{"formula": "silicon contacted by amorphous Ti0.50Si0.50 (sample 17) with B in place of Si at site 1 of plane 3 (4 neighboring Si atoms)", "xc": "a tunnelling model on r2SCAN (our DFT code, unrelaxed)", "log10 of the contact resistivity in Ω cm²": -9.32}
{"formula": "a Σ3 twist (110) grain boundary in Cu, second form, with its roomy atom taken out, in a 2-fold cell", "xc": "PET-MAD (a learned potential)", "segregation energy per defect [eV]": -0.18, "boundary energy [J/m²]": 1.08, "excess volume [Å]": 0.333}
{"formula": "AlF insertion into H3Ge-Cl", "xc": "OrbMol (a learned potential, on PBE0 structures)", "binding energy of the complex [kJ/mol]": 18.45, "insertion barrier [kJ/mol]": 60.62, "reaction energy [kJ/mol]": -156.46}
{"formula": "O/Ru(0001) after exposure to 1 L of O2 at 200 K", "xc": "kinetic Monte Carlo on the mean of r2SCAN and BEEF-vdW", "oxygen coverage [ML]": 0.28}
{"formula": "H hopping along Si⁰-Si¹⁺-O at a thick Si(001)/SiO2 interface, model H (entry 29: Si-Si 2.36 Å, Si-O-Si 145°) with charge +1", "xc": "HSE06 (VASP, on a learned potential's structure)", "formation energy relative to the atom in crystalline Si and a host with the same charge [eV]": -1.51, "migration barrier [eV]": 1.61}
{"formula": "silicon contacted by amorphous Ti0.33Si0.67 (sample 4) with In in place of Si at site 1 of plane 3 (4 neighboring Si atoms)", "xc": "PET-MAD (a learned potential, unrelaxed)", "segregation energy from the bulk [eV]": 0.31}
{"formula": "O2 on Re(0001) precovered with 1/2 ML O under -4.9% strain", "xc": "r2SCAN (VASP, spin orbit: False)", "O2 dissociation barrier [eV]": 0.27, "O2 dissociative adsorption energy [eV]": -6.08, "work function before O2 arrives [eV]": 5.83}
{"formula": "atomic oxygen on the Os monolayer supported on Ag/Au(111)", "xc": "PET-MAD (a learned potential)", "O adsorption energy at 1/4 ML [eV]": -5.70, "O adsorption energy from 1/4 to 1/2 ML [eV]": -3.85, "O adsorption energy from 1/2 to 1 ML [eV]": -3.05, "upright O vibration at 1/4 ML [cm⁻¹]": 306}
{"formula": "the insertion of SiCl2 into H3Ge-Cl", "xc": "CCSD(T) at the basis limit", "binding energy of the complex [kJ/mol]": 21.90, "insertion barrier [kJ/mol]": 39.04, "reaction energy [kJ/mol]": -188.26}
{"formula": "substitutional B on Si site 1 (1 Hf and 4 Si neighbors) in layer 2 of the a-Hf0.50Si0.50/Si interface (sample 3)", "xc": "PET-MAD (a learned potential, unrelaxed)", "segregation energy from the bulk [eV]": -0.487}
{"formula": "O_ads on Os(0001) covered with one monolayer of Al", "xc": "PET-MAD (a learned potential)", "O adsorption energy at 1/4 ML [eV]": -5.33, "O adsorption energy from 1/4 to 1/2 ML [eV]": -5.41, "O adsorption energy from 1/2 to 1 ML [eV]": -6.16, "upright O vibration at 1/4 ML [cm⁻¹]": 484}
{"formula": "O/Pb(111) system at an applied strain of -2.5%", "xc": "PET-MAD (a learned potential)", "O adsorption energy at 1/4 ML [eV]": -2.34, "O adsorption energy from 1/4 to 1/2 ML [eV]": -2.40, "O adsorption energy from 1/2 to 1 ML [eV]": -2.77, "upright O vibration at 1/4 ML [cm⁻¹]": 303}
{"formula": "sample 9 of the contact of amorphous Ti0.50(Si,Ge)0.50 on Si0.5Ge0.5 with Ge replaced by Ga at plane 5, site 3 (3 Ge and 1 Si neighbours)", "xc": "HSE06+SOC", "segregation energy from the bulk [eV]": -0.49, "shift of the electron barrier [eV]": 1.06}
{"formula": "Pb hopping along Ge(for Si¹⁺)-Si¹⁺-O at a Si(110)/SiO2 interface, model D (entry 51: Si-Si 2.46 Å, Si-O-Si 149°) at +3.0% strain", "xc": "PET-MAD (a learned potential)", "energy change in the hop [eV]": 0.0242, "migration barrier [eV]": 0.482}
{"formula": "Ga for Si in plane 3 (site 1, with 4 Si as neighbours) at a contact of amorphous Co0.50Si0.50 on Si, sample 3", "xc": "PET-MAD (a learned potential, unrelaxed)", "segregation energy from the bulk [eV]": 0.127}
{"formula": "Rh Σ11(113) GB with Si substituted at its most open site", "xc": "r2SCAN meta-GGA", "segregation energy per defect [eV]": -0.358, "excess volume [Å]": 1.01}